formula  space group  system  theory  calculated E_g [eV]
Li2AgAsI6  R-3  at 6 GPa  HSE06 hybrid DFT  2.53